Formula, Space group, System, Theory, Remark, Result
molybdenum monocarbide (MoC), P-6m2, "vacancy-assisted Cd migration, C-site substitutional–vacancy pair, vacancy also on the C site", r²SCAN, not checked against measurements; the host rearranges differently round the pair and the lone vacancy, "E_b(solute–vacancy), with E_b > 0 for attraction 0.67 eV"
hydroxylated α-Al2O3 (0001) with a bridging OH density of 15.3 nm⁻², -, "reaction O-H* + SiHMe(OEt)2 → O-SiHMe(OEt)* + EtOH (first ligand exchange), A_cell = 1.37 nm²", HSE06-D3(BJ)//r2SCAN+rVV10, -, theoretical pre-reaction bandgap of the thin slab with surface states included 5.65 eV; slab HOMO energy vs. vacuum before reaction -6.32 eV; pre-reaction slab LUMO (vs. vacuum) -0.67 eV; theoretical thin-slab band gap with surface states for the activated complex 5.23 eV; theoretical post-reaction bandgap of the thin slab with surface states included and any volatile product desorbed 5.73 eV; slab HOMO energy vs. vacuum after reaction (any gas-phase product removed) -6.37 eV
baddeleyite (zirconium dioxide), -, "Cl dopant on an O site complexed with a Ga dopant on a Zr site (Cl_O–Ga_Zr), charge -1, spin 1/2, on the O site with 3 Zr at a mean 2.09 Å, about C1 symmetry, nucleus: Zr with 7 O at 2.03 to 2.32 Å, 3.97 Å from the atom with the most spin", DD-PBE0 on HSE06 geometries, not checked against measurements; this charge is never the stable one, ⁹¹Zr quadrupole coupling constant C_Q -30.7 MHz
a bilayer of WSSe (S-W-Se from the bottom) on WSSe (Se-W-S from the bottom) in AbA BcB stacking, -, "under a vertical pressure of 1 GPa, sites lettered from the bottom, anions in capitals", rev-vdW-DF2 with spin-orbit coupling, not checked against measurements, "energy of the valence band top at the Gamma point measured from the vacuum level above -4.688 eV; layer-resolved VBM weight (layer 1, numbered bottom to top) 46 %; layer-resolved VBM weight (layer 2, numbered bottom to top) 54 %; CBM energy at 0.55 of the distance from Γ to K, referenced to the top-surface vacuum level -3.814 eV; wavefunction weight on layer 1 from the bottom at the conduction band edge E_c 67 %; wavefunction weight on layer 2 from the bottom at the conduction band edge E_c 33 %"
a-InGaZnO (In:Ga:Zn = 2:1:2), -, "In atom (bonded to 6 O; 3.76 Å from the defect) at an O vacancy (charge 0; the missing O was bonded to 1 Ga and 3 Zn; nearest metals Zn at 1.2 Å, Ga at 1.9 Å, Zn at 2.3 Å, Zn at 2.6 Å and Zn at 3.6 Å)", HSE06 on r2SCAN geometries, "such values missed their lab check, which had only other elements; a learned potential made the glass", ¹¹⁵In NQCC (C_Q) 233 MHz
α-cristobalite SiO2(101) with 4.9 single silanols per nm², -, "loss peak (mostly the O-H stretch of weakly hydrogen-bonded OH bonded to Si) in the infrared difference spectrum (after less before, reacting groups only, field normal to the surface, 20 cm-1 line width) of the step Hf-O-H* + TiCl4 → Hf-O-TiCl3* + HCl (earlier: HfCl4 binds at O-H and loses Cl as HCl, then H2O replaces the grafted group's Cl with OH, releasing HCl (three times)), 1.6 nm² cell", r2SCAN+rVV10, not checked against measurements; the product may have lower forms, "per-cell reduction in infrared intensity I_IR, from peak height as a single-line equivalent 26 km/mol"
W(110) with 0.9 F per nm² on its terrace, -, "etch step *WOF2 + *F → WOF3(g) (the W is an adatom, and takes F from the terrace), 1.13 nm² cell", r2SCAN+rVV10, not checked against measurements; the open-shell product is less sure; the saddle may be that of another motion, largest cumulative energy rise from any state to a later one on the reaction and desorption pathway 4.90 eV
Mg on W's site in amorphous WSi2, -, mean over sites, PBEsol on r2SCAN geometries, not checked against measurements; a learned potential made the glass; sites were chosen for an easy hop of the host's atom, binding energy of the solute–V_W pair at neighbouring sites (positive = bound) 0.28 eV
MeOH adsorbed on amorphous Ta2O5 with 4.7 OH per nm², -, "coverage 0.79 per nm², intact", rev-vdW-DF2//r2SCAN+rVV10, "not checked against measurements; one small patch, and a learned potential made the glass; the surface is metastable, as it has a lower form", E_ads (negative for stable adsorption) -0.91 eV
monoclinic gallium(III) oxide, -, "Hf dopant on a Ga site complexed with a Zn dopant on a Ga site (Hf_Ga–Zn_Ga), charge +1, spin 1/2, on the Ga site with 4 O at a mean 1.84 Å and the Ga site with 6 O at a mean 2.00 Å, about C1 symmetry, nucleus: Hf with 6 O at 1.97 to 2.18 Å, part of the defect, 4.7 Å from the atom with the most spin", DD-PBE0 on HSE06 geometries, the isotropic part lacks core polarization, A_iso(¹⁷⁷Hf) 0.04 MHz; ¹⁷⁷Hf dipolar HFC A_dip (A∥ = A_iso + 2A_dip) 0.07 MHz
titanium disilicide (TiSi2), Fddd, "unsupported (111) film with a thickness of 0.87 nm, made, a < b < c setting, 14 atomic layers, Si-terminated on both faces with the cut 0.28 Å above the next Si layer, ordered Cl adlayer of 4.4 atoms/nm² on the top face, 300 K, current along [1-10], projected onto atomic spheres", r²SCAN, -, proportion of the total ballistic conductance G_bal in atomic plane 12 from the top (a plane of silicon) 2.7 %; proportion of the total ballistic conductance G_bal in atomic plane 13 from the top (a plane of silicon) 3.3 %; proportion of the total ballistic conductance G_bal in atomic plane 14 from the top (a plane of silicon) 3.1 %
cobalt monosilicide (CoSi), P2_13, "V_Co–N complex, 3 Si and 1 Co around the nitrogen atom", r2SCAN+rVV10 on rescaled r2SCAN geometries, not checked against measurements, "binding energy E_b between the vacancy and the N interstitial (zero-point vibrations omitted, positive if binding is favourable) 0.79 eV; vacancy trap binding energy for the nitrogen interstitial (attraction positive, r2SCAN ZPVE included) 0.81 eV"
reaction SiH2I2* → SiH2I* + I* on Si-terminated IrSi(011) (axes b < a < c) precovered with 19.1 Ir per nm², -, slab cell with a surface area of 1.57 nm², optB88-vdW//rev-vdW-DF2, the same calculation in rev-vdW-DF2 missed its lab check on clean surfaces' barriers; the surface itself rearranges; the saddle is mainly another motion than the bond's breaking, "transition-state level on the energy profile, with the gas-phase reactant as zero -1.26 eV"
amorphous In-Zn mixed oxide with a molar In-to-Zn ratio of 1:2, -, "Zn atom (with a share of the trapped electrons; neighbours O at 1.98, 2.00 and 2.01 Å; nearest metal In at 2.58 Å; 1.82 Å from the defect) at an O vacancy (charge 0; the missing O was bonded to 2 In and 2 Zn; nearest metals In at 1.8 Å, Zn at 1.8 Å, Zn at 2.5 Å, In at 2.7 Å and Zn at 3.1 Å)", HSE06 ΔSCF on r2SCAN geometries, not checked against measurements; a learned potential made the glass, core-electron binding energy shift ΔCEBE of Zn 2p from the Zn mean in the defect-free film 0.09 eV
monoclinic-phase (001) HfO2 on top of a-SiO2, -, Hf atom (bonded to 6 O at 2.01 to 2.23 Å; 2.2 Å from the defect's centre; 4.0 Å into the monoclinic HfO2 from the interface) at an O vacancy (charge 0; 2.5 Å into the monoclinic HfO2 from the interface) in a stack, HSE06 ΔSCF, atoms' shifts narrowly missed their lab check; one small model of the interface; the frozen core made Hf's shifts 21% too large in test molecules, "Hf 4f XPS peak shift on the binding-energy scale, measured from the mean position inside the defect-free monoclinic-phase HfO2 -0.66 eV"
"freestanding Hf0.5Zr0.5O2 membrane with (101) faces and 5 cation layers, derived from the tetragonal P42/nmc polymorph", -, "orientation referred to a 3.6 Å × 3.6 Å × 5.2 Å cell, cation planes alternately Hf and Zr, 4 surface O replaced 1:1 with NH per 45 Å² on each face", PBEsol on r2SCAN+rVV10 geometries, not checked against measurements; the bare film is only metastable, "reaction energy ΔE per replacement of O with NH on the pristine film, consuming NH3 and releasing H2O (negative if favourable) 0.940 eV"
wurtzite aluminum nitride, P6_3mc, "C dopant on a N site complexed with a Zr dopant on an Al site (C_N–Zr_Al), charge -1, spin 1/2, about Cs symmetry, nucleus: Zr with 4 N at 2.09 to 2.78 Å and 1 C at 2.14 Å, part of the defect and with the most spin", DD-PBE0 on HSE06 geometries, not checked against measurements, ⁹¹Zr quadrupole coupling constant C_Q -21.9 MHz
niobium (Nb), Im-3m, Cr interstitial (Cr_i), r²SCAN, not checked against measurements, heat of solution of Cr from bulk chromium 3.18 eV
CH3C(C)NCCH2 adsorbed on Al/Cu-terminated η2-CuAl(001) (axes b < c < a), -, -, rev-vdW-DF2, -, net adsorbate charge (Bader partitioning of the electron density) -2.96 e; Δφ on adsorption at 1.23 nm² per adsorbate -0.21 eV; highest harmonic vibrational frequency of the adsorbate 3049 cm⁻¹
hydroxyl-covered monoclinic HfO2(001) with a bridging OH density of 7.6 × 10¹⁴ cm⁻², -, "surface O atom (bonded to H and 2 Hf, and to Sn of the adsorbate; 0.3 Å above the adsorbate-free surface's top heavy atom) beside reacted Sn(NMe2)4 (turned into C8H25N4Sn (with H from the slab, on Hf and O)), at a coverage of 0.95/nm²", HSE06 ΔSCF on r2SCAN+rVV10 geometries, "its lab check passed, but had no case like this; other products may be lower", binding energy E_b of the oxygen 1s level with respect to the vacuum level of the surface without adsorbates (calibrated to one measured line) 536.65 eV; O 1s BE shift from the substrate signal 1.34 eV
the reaction CH3CH(CH3)CH3* → CH3CH(CH2)CH3* + H* on Al-terminated γ-TiAl(110) precovered with 4.4 Al(CH3) per nm², -, 1.37 nm² cell, RPBE//rev-vdW-DF2, not checked against measurements, "surface reaction energy ΔE, each adsorbate in its own cell 1.28 eV"
gas-phase formation of Hf(OH)4 and HF from Hf(OH)3F and H2O by protonolysis, -, -, ωB97M-V//ωB97X-D3(BJ), -, Eckart tunnelling correction κ for the highest-energy TS at 100 °C 1; Eckart tunnelling correction κ for the highest-energy TS at 200 °C 1; Eckart tunnelling correction κ for the highest-energy TS at 300 °C 1; Eckart tunnelling correction κ for the highest-energy TS at 400 °C 1
2-atom Mn cluster on clean W2N(001) in the tetragonal β-Mo2N structure type, -, "lowest energy found, reactions with the surface allowed", r2SCAN+rVV10, "this method missed its lab check; it reacts with the surface, and a lower structure may well be missing; the slab's magnetism may be an artefact; its magnetic state differs between methods; the surface is metastable, as it has a lower form", E_b/n relative to isolated adatoms (positive = attractive) 0.00 eV; energy released per atom on forming the adsorbed cluster from free gas-phase atoms (positive if exothermic) 3.82 eV
ruthenium aluminide (RuAl), Pm-3m, "random substitution of ruthenium by rhodium, 12% of Ru sites, equivalent to 6.1 per 100 total lattice sites", GGA-PBEsol, -, "root mean square deviation (RMSD) of atomic positions from the lattice sites 0.01 Å; max. principal strain vs. ideal crystal of equal volume, any cell, ±2 % points 0.1 %"
Pd2Si, P-62m, "Mg on Si's site, the lowest of the inequivalent sites", r²SCAN, not checked against measurements, heat of solution of magnesium (references: bulk Mg and bulk Si) 0.19 eV
amorphous In-Zn mixed oxide with a molar In-to-Zn ratio of 1:5, -, "O atom (bonded to 1 In and 3 Zn; 3.83 Å from the defect) at interstitial H (charge +1; as a hydroxyl; nearest metals Zn at 2.4 Å, Zn at 2.4 Å, Zn at 2.5 Å, Zn at 2.6 Å and Zn at 2.7 Å)", HSE06 on r2SCAN geometries, "such values missed their lab check; a learned potential made the glass; includes a lasting rearrangement of the glass; the sign means little, as η is near 1", NQCC C_Q for ¹⁷O -2.91 MHz
single Zr adatom at a close-packed step of V(110), -, -, RPBE, the same calculation in r2SCAN+rVV10 missed its lab check on barriers, "E_a for hopping on the upper terrace 0.118 eV; step-descent barrier by hopping, from the upper step edge 1.250 eV; Ehrlich-Schwoebel (ES) barrier, hopping mechanism, as descent saddle minus terrace saddle 1.318 eV; E_ex for descent of the step (from the upper edge) 0.365 eV; E_ES (exchange), descent saddle relative to terrace saddle 0.433 eV"
"aqueous cleavage of the Si-Si bond of Si(OH)F-Si on an edge of a ten-atom cage cut from silicon and capped with H, as on a (100) face (a cluster model of silicon) by acid hydrolysis with H3O⁺", -, "microsolvated by 3 extra waters, 1 mol/L etchant, associative route", ωB97M-V/C-PCM//B3LYP-D4, "this method missed its lab check; probably too high, as the hydronium must stay beside the bond", "ΔG of the reactant complex vs. separated reactants (25 °C) 39.9 kJ mol⁻¹; first transition-state free energy referenced to the reactants at infinite separation (silicon–oxygen bond formation, 25 °C) 74.3 kJ mol⁻¹; relative free energy ΔG of the adduct IM1 at 25 °C (separated reactants taken as zero) 72.8 kJ mol⁻¹; second-intermediate free energy referenced to the free reactants (adduct, 25 °C) 115.0 kJ mol⁻¹; relative Gibbs energy of transition state 3 (separated reactants = 0), Si–Si bond cleavage, 25 °C 143.2 kJ mol⁻¹; relative Gibbs energy of IM3 at 25 °C (bond broken, new group bound to the center, separated reactants = 0) 139.3 kJ mol⁻¹"
gas-phase formation of In(NH2)3 and CH4 from In(CH3)(NH2)2 and NH3 by protonolysis, -, -, transition-state theory with Eckart tunneling on ωB97M-V//ωB97X-D3(BJ), this method missed its lab check on rates, log10(k_∞/cm³ molecule⁻¹ s⁻¹) at 100 °C -27.7; log10(k_∞/cm³ molecule⁻¹ s⁻¹) at 200 °C -24.9; log10(k_∞/cm³ molecule⁻¹ s⁻¹) at 300 °C -23.0; log10(k_∞/cm³ molecule⁻¹ s⁻¹) at 400 °C -21.5
GaAs (F-43m) with Sn on 3.12% of the As sites (6.9×10²⁰ cm⁻³), -, "periodic array of neutral dopants, at the undoped r2SCAN lattice, no spin-orbit coupling", LAK on r2SCAN geometries, not checked against measurements, theoretical forbidden energy gap of the dopant-free host 1.414 eV
an O vacancy near the interface of amorphous La2O3 on amorphous SiO2, -, "1.6 Å into the amorphous SiO2 from interface 1, at a site bonded to 2 Si", HSE, one site in one model; shallow levels aren't counted; the defect moves or rebonds away from this site, most stable defect charge state with the Fermi energy at the amorphous La2O3 valence-band edge 2 e; stable charge state at the CBM of amorphous La2O3 0.00 e
"W(NtBu)2(NMe2)2 adsorbed on fluorinated bixbyite In2O3(111), with 3.4 bridging F per nm²", -, "coverage 0.56 per nm², intact", HSE06-D3//r2SCAN+rVV10, not checked against measurements; a bond of the surface opens, E_ads (negative for stable adsorption) -2.26 eV